formula  system  method  distance from central Mg to ligand F [Å]  angle F-Mg-F [°]
gaseous MgF2⁻  doublet, anion of: magnesium difluoride  ωB97X-D3(BJ)  1.826  123